transition-state theory with Eckart tunneling on r²SCAN-D4//ωB97X-D3(BJ) gives the gas-phase ligand exchange TiCpCl3 + Al(CH3)3 → Ti(CH3)CpCl2 + Al(CH3)2Cl (remark: not checked against measurements; overstated, as the saddle lies below the reactants) a decadic logarithm of the reaction rate constant in cm³ per molecule per second at 100 °C in the high-pressure limit of -18.4, a decadic logarithm of the reaction rate constant in cm³ per molecule per second at 200 °C in the high-pressure limit of -18.0, a decadic logarithm of the reaction rate constant in cm³ per molecule per second at 300 °C in the high-pressure limit of -17.7 and a decadic logarithm of the reaction rate constant in cm³ per molecule per second at 400 °C in the high-pressure limit of -17.5.

transition-state theory on RPBE//r²SCAN+rVV10 gives the etch step (*Ge)2(*GeH)Si(OH) + HCl(g) → (*Ge)2(*GeH)SiCl + H2O(g) (HCl replacing OH) on Si0.5Ge0.5(100), with OH on each dimer's Si and H on its Ge, on alternate sides of the row (at the Si that starts bonded to O at 1.66, Ge at 2.39, Ge at 2.39 and Ge at 2.46 Å, whose 1.66 Å bond breaks, 1.22 nm² cell) (remark: r2SCAN+rVV10 missed its lab check on barriers; one random arrangement of the alloy) a log₁₀ of the barrier-crossing rate (s⁻¹ per free site) from the gas phase at 25 °C and 1 Torr of -13.4, a log₁₀ of the barrier-crossing rate (s⁻¹ per free site) from the gas phase at 250 °C and 1 Torr of -6.6 and a log₁₀ of the barrier-crossing rate (s⁻¹ per free site) from the gas phase at 600 °C and 1 Torr of -3.0.

r²SCAN-D4/SMD//B3LYP-D4 gives the aqueous cleavage of the Si-N bond of Si(OH)3-NHSiH3 (a cluster model of silicon nitride) by NH3 (3 further explicit waters, etchant at 1 mol/L, associative path) (remark: this method missed its lab check) a G(reactant complex) − G(separated reactants) at 25 °C of 4.9 kJ mol⁻¹, a free energy of TS1 (Si–O formation with H transfer) relative to the isolated reactants at 25 °C of 49.6 kJ mol⁻¹, a free energy of intermediate 1 (adduct) at 25 °C with respect to the separated reactants of 47.1 kJ mol⁻¹, a free energy of the hydrogen-transfer transition state TS2 with respect to the isolated reactants at 25 °C of 49.7 kJ mol⁻¹, a relative Gibbs energy of the adduct INT2 (25 °C, separated reactants as zero) of 27.3 kJ mol⁻¹ and a Gibbs energy ΔG of transition state 3 (silicon–nitrogen bond formation) at 25 °C with respect to the reactants at infinite separation of 82.4 kJ mol⁻¹.

B3LYP-D4/C-PCM with no outer waters predicts that Bi(C₂O₄)(H₂O)₆⁺ (aq) (square antiprismatic, singlet, ligand bound by 2 carboxyl O; ligand, in any protonation state: oxalate) has a highest harmonic vibrational frequency of 3833 cm⁻¹.

B2GP-PLYP-D3(BJ)//ωB97X-D3(BJ) gives the gas-phase ion-pair formation e⁻ + Nb(NtBu)Br2 → Nb(NtBu)Br⁺ + Br⁻ + e⁻ (remark: not checked against measurements) a reaction threshold energy from thermochemistry at 0 K of 7.83 eV.

PBE0-D3(BJ)//ωB97X-D3(BJ) gives the gas-phase dissociative electron attachment e⁻ + SiH3Et → SiH2Et + H⁻ (remark: not checked against measurements) a reaction threshold energy from thermochemistry at 0 K of 3.14 eV.

detailed balance with unit sticking on optB88-vdW//rev-vdW-DF2 predicts that Si-terminated PtSi(011) with adsorbed cyclo[CH₂CH₂CH₂CH₂CH₂CH₂CHCH] (axes b < a < c) (remark: the same calculation in rev-vdW-DF2 missed its lab check on binding energies) has a log10(k_des/s⁻¹) at 200 °C of -1.0, a log10(k_des/s⁻¹) at 300 °C of 2.4 and a log10(k_des/s⁻¹) at 400 °C of 4.7.

ωB97M-V//PBE0-D3(BJ) gives the gas-phase reaction Ru(dmpd)2 + H2 → Ru(dmpd)H + Hdmpd (dmpd: 2,4-dimethylpentadienyl) (remark: not checked against measurements; the saddle lies below the separated products; oxidative addition wasn't searched) a ΔH^‡ at 298 K for one step, referenced to isolated reactants of 106.4 kJ mol⁻¹, a Gibbs free energy of activation at 298 K and 1 bar (one step, relative to separated reactants) of 138 kJ mol⁻¹, a Gibbs free energy of activation at 500 K and 1 bar (one step, relative to separated reactants) of 161 kJ mol⁻¹ and a Gibbs free energy of activation at 700 K and 1 bar (one step, relative to separated reactants) of 184 kJ mol⁻¹.

DFT-r2SCAN predicts that an O atom (bonded to 1 In and 3 Ga; to 1 In and 2 Ga without the defect; 2.83 Å from the defect) at interstitial H (charge -1; as a hydroxyl; nearest metals Ga at 2.5 Å, In at 2.7 Å, In at 2.9 Å, In at 2.9 Å and Zn at 3.0 Å) in amorphous InGaZnO4 (remark: not checked against measurements; a learned potential made the glass; it may ionize in a larger cell; metals trap two of the electrons, and in HSE06 such forms are almost never as stable as charge +1; includes a lasting rearrangement of the glass; without the cell's charged background, about 0.2 eV higher per unit of positive charge; with the core hole its sign may differ) has an O 1s XPS binding energy shift (initial-state approximation) referenced to the mean of all O sites in the defect-free film of 0.07 eV and a ΔE_B(O 1s, initial state) with respect to the same site in the defect-free cell of 0.39 eV.

HISS gives interstitial-type O defect near the boundary of non-crystalline Al₂O₃ on non-crystalline InGaZn₄O₇ (a-Al₂O₃, distance to interface 2 = 1.4 Å, q = +1: bonds to 2 Al + 1 In, q = -2: bonds to 2 Al + 1 In) (remark: one site in one model; the defect moves or rebonds away from this site; its depth differs with its charge; the same calculation in HSE06 missed its lab check) a defect level (0/-2) above E_V of a-InGaZn₄O₇ of 1.98 eV.

rev-vdW-DF2//r²SCAN+rVV10 gives tricarbonyl(trimethylenemethane)ruthenium adsorbed on a full inhibitor layer of 1-octanethiol (bound by OctSH → C8H17S* + ½ H2; 6.1 per nm²) on Cu (111), bare (simulation cell cross-section 1.48 nm²) (remark: not checked against measurements) an E_ads of the molecule (negative = bound) of -0.28 eV.

DFT-HSE06 predicts that a defect pair of oxygen on the nitrogen site and carbon on the silicon site in beta-silicon nitride (charge 0, spin 1/2, on the N site with 3 Si at a mean 1.73 Å, about Cs symmetry, nucleus: Si with 4 N at 1.73 to 1.74 Å, 4.68 Å from the atom with the most spin, mean of 2 alike) has a spin-up minus spin-down electron count in the atom's Voronoi cell of 0.002 electrons and a d-orbital spin population in the atom's PAW sphere of 0.001 electrons.

r²SCAN molecular dynamics predicts that the recoil ejection of SH from the surface of Ge(100)-(2×1), with one SH and one H on each dimer, and every SH on the same side of the row (individual trajectory after a 3.325 eV surface-normal kick toward the vacuum on SH as a whole, linked to the slab by 1 S–Ge bond, its S located 0.23 Å below the uppermost atom, 1.28 nm² cell at 0 K) has a kinetic energy of SH along the surface normal at t = 13.09 fs of 2.57 eV, a kinetic energy of SH along the surface normal at t = 26.08 fs of 1.72 eV, a kinetic energy of SH along the surface normal at t = 45.88 fs of 0.90 eV, a kinetic energy of SH along the surface normal at t = 70.08 fs of 0.52 eV and a kinetic energy of SH along the surface normal at t = 103.08 fs of 0.30 eV.

ωB97X-D3(BJ) gives gaseous Zr(MeCp)Me (name: methyl(methylcyclopentadienyl)zirconium) a Hirshfeld charge on Zr of 0.39 e, a Hirshfeld charge q(MeCp) of -0.11 e, a methyl ligand charge (Hirshfeld) of -0.29 e, a Hirshfeld spin population on the Zr atom of 1.71, a Hirshfeld spin on the C₅H₄Me ligand of 0.25 and a Hirshfeld spin on the Me ligand of 0.04.

HSE06+rVV10 on r²SCAN+rVV10 geometries gives one Cd atom on free-standing graphene with a four-atom hole (one C and its three neighbours) whose 6 rim atoms each carry one H (remark: the same calculation in r2SCAN+rVV10 missed its lab check) an adsorption energy at the most stable site, relative to the isolated atom (positive = bound) of 0.21 eV, an energy of the transition state for crossing the sheet, with the free atom as zero of 2.40 eV, a ΔE at the most stable site, relative to an adatom on the defect-free sheet of -0.04 eV and an E_TS for penetration vs. adatom on the pristine sheet of 2.58 eV.

DFT-r2SCAN predicts that a Zn atom (neighbours O at 1.87, 1.93, 1.99 and 2.00 Å; nearest metal Zn at 2.92 Å; 2.75 Å from the defect) at interstitial H (charge +1; as a hydroxyl; nearest metals Zn at 2.2 Å, In at 2.5 Å, In at 2.5 Å, Zn at 2.7 Å and In at 2.8 Å) in a-In-Zn-O (cation ratio In:Zn = 5:1) (remark: not checked against measurements; a learned potential made the glass; without the cell's charged background, about 0.2 eV higher per unit of positive charge; with the core hole its sign may differ) has a Zn 1s XPS binding energy shift (initial-state approximation) referenced to the mean of all Zn sites in the defect-free film of -0.39 eV and a ΔE_B(Zn 1s, initial state) with respect to the same site in the defect-free cell of -0.28 eV.

r²SCAN + T-matrix and Boltzmann transport gives carbon on the boron site in boron nitride [F4̄3m] (1×10²⁰ cm⁻³ defects in the -1 charge state, C displaced from the lattice site on relaxation, without phonon–carrier scattering) (remark: this method missed its lab check on dopants that give free carriers; the defect's scattering is probably a little low) a mean defect-induced phonon scattering rate at 3 THz of 0.13 ns⁻¹, a mean defect-induced phonon scattering rate at 4 THz of 0.43 ns⁻¹, a mean defect-induced phonon scattering rate at 6 THz of 2.7 ns⁻¹, a mean defect-induced phonon scattering rate at 8 THz of 13 ns⁻¹, a mean defect-induced phonon scattering rate at 12 THz of 100 ns⁻¹ and a mean defect-induced phonon scattering rate at 16 THz of 110 ns⁻¹.

RPBE//PBE0-D3(BJ) gives the gas-phase reaction CH2CHC(O)CHCHCCH → CH2CHCO + CHCHCCH (remark: not checked against measurements) a reaction enthalpy Δ_rH at T = 298 K of 346.9 kJ mol⁻¹.

LAK on r²SCAN geometries predicts that a Zn atom (bonded to 4 O; 3.61 Å from the defect) at an O vacancy holding one H (charge -1; as H on metal; the missing O was bonded to 1 In and 2 Zn; nearest metals Zn at 1.8 Å, In at 2.1 Å, Zn at 2.8 Å, Zn at 2.8 Å and Zn at 3.0 Å) in a-InGaZnO (In:Ga:Zn = 1:3:6) (remark: such values missed their lab check; a learned potential made the glass; it may ionize in a larger cell; metals trap two of the electrons, and in HSE06 such forms are almost never as stable as charge +1) has a C_Q (e²qQ/h) of ⁶⁷Zn of 15.7 MHz.

B2GP-PLYP-D3(BJ)//ωB97X-D3(BJ) predicts that the dissociation of an isolated Al(allyl) molecule into atomic aluminum and an allyl radical (remark: not checked against measurements) has a bond cleavage energy at 0 K of 2.63 eV.

PBE0-D3(BJ) predicts that the gas-phase reaction Te(NHtBu)2 → Te(NH2)(NHtBu) + Me2C=CH2 has an absolute wavenumber of the transition state's imaginary normal mode of 1132 cm⁻¹, an interatomic distance between carbon and hydrogen in the transition state, for the bond that breaks of 1.683 Å, an interatomic distance between nitrogen and carbon in the transition state, for the bond that breaks of 1.572 Å and an internuclear distance of the partially formed N-H bond in the activated complex of 1.147 Å.

DFT-HSE06 gives a regular Ge-O bond near the interface of GeO2 on Ge(001) (1.4 Å into the amorphous GeO2 from interface 1, total charge 0, reaction: Ge-O + HF → Ge-F + H-O) (remark: one path at one site in one model; may include a change elsewhere in the stack; the reactants have a lower arrangement; not checked against measurements) a forward activation energy of 0.59 eV and a ΔE_rxn of -0.04 eV.

DFT-r2SCAN predicts that an O atom (bonded to 2 In and 1 Ga; 3.59 Å from the defect) at an O vacancy (charge 0; the missing O was bonded to 4 In; nearest metals In at 1.5 Å, In at 2.1 Å, In at 2.2 Å, In at 2.6 Å and Zn at 3.7 Å) in a-InGaZnO (In:Ga:Zn = 5:1:6) (remark: not checked against measurements; a learned potential made the glass; with the core hole its sign may differ) has an O 1s XPS binding energy shift (initial-state approximation) referenced to the mean of all O sites in the defect-free film of -0.01 eV and a ΔE_B(O 1s, initial state) with respect to the same site in the defect-free cell of -0.21 eV.

harmonic transition-state theory on optB88-vdW//rev-vdW-DF2 gives the elementary step CH₂CHCH₂* + O* → CH₂CHCH* + OH* on Ni(111) (remark: the same calculation in rev-vdW-DF2 missed its lab check on barriers) a log10 of the site-normalized forward rate constant in s⁻¹ at unit coverages, 200 °C of 0.6, a log10 of the site-normalized forward rate constant in s⁻¹ at unit coverages, 300 °C of 2.7, a log10 of the site-normalized forward rate constant in s⁻¹ at unit coverages, 400 °C of 4.3 and a log10 of the backward rate constant in site⁻¹ s⁻¹ at 300 °C and unit coverages of 4.6.

ωB97M-V//ωB97X-D3(BJ) gives the CHClI⁻ + F dissociation channel of gas-phase CHFClI⁻ (a loose complex of fragments) (remark: not checked against measurements) a fragmentation energy at 0 K of 4.24 eV.

RPBE//rev-vdW-DF2 gives a layer of C(ads) on (Mo,N)-terminated β-Mo₂N(001) (cell cross-section 1.08 nm^2) (remark: not checked against measurements; the surface itself rearranges; may be far too high, as forms that rebuild the surface were set aside) a mean reaction energy per adsorbate for forming the adlayer from CH₄(g) and H₂(g), at 8.3 nm⁻² of 1.57 eV, a mean reaction energy per adsorbate for forming the adlayer from CH₄(g) and H₂(g), at 9.3 nm⁻² of 1.66 eV and a mean reaction energy per adsorbate for forming the adlayer from CH₄(g) and H₂(g), at 11.1 nm⁻² of 2.09 eV.

ωB97M-V//ωB97X-D3(BJ) gives the gas-phase dissociation SiH(NEt2)2⁺ → SiH(NEt2) + NEt2⁺ (rearranged) (remark: not checked against measurements) a fragmentation energy at 0 K of 2.04 eV.

PBE0-D3(BJ) predicts that gaseous Ag(hfac)(OH2) (hfac: hexafluoroacetylacetonato) has a shortest Ag-O bond length (center to ligand) of 2.149 Å, a r_max(Ag–O), central atom to ligand of 2.390 Å, a central Ag atomic charge from intrinsic atomic orbitals of 0.73 e and a Bader charge of the central Ag atom of 0.72 e.

r²SCAN+rVV10//rev-vdW-DF2 predicts that scission of surface-bound CH₃NH into surface-bound CH₃ and NH on the Ni/Si termination of NiSi(111) (remark: not checked against measurements) has a reaction energy for separately adsorbed reactants and products of -1.08 eV.

optB88-vdW//rev-vdW-DF2 predicts that SiHF₃(ads) → SiF₃(ads) + H(ads) on the Ir(111) surface (remark: not checked against measurements) has a reaction energy for separately adsorbed reactants and products of -1.44 eV.

r²SCAN ΔSCF on r²SCAN+rVV10 geometries gives a C atom (bonded to 3 H and C; one of 3 alike) of intact adsorbed InEt3 on hydroxylated α-Al2O3(0001), with 15.3 bridging OH per nm² (coverage 0.73 per nm²) (remark: its lab check passed, but had no case like this) a C 1s core-level binding energy (CLBE, from the surface's pre-adsorption vacuum level, aligned to one measured peak) of 288.91 eV.

r²SCAN on HSE06 geometries predicts that a defect pair of nitrogen on the oxygen site and magnesium on the silicon site in alpha-quartz silicon dioxide (charge 0, spin 1/2, about C1 symmetry, nucleus: Si with 4 O at 1.60 to 1.71 Å, 2.87 Å from the atom with the most spin) (remark: the isotropic part lacks core polarization) has a ²⁹Si Fermi contact term of -3.01 MHz and an anisotropic part b of the silicon-29 hyperfine interaction (where A∥ = a + 2b) of -2.11 MHz.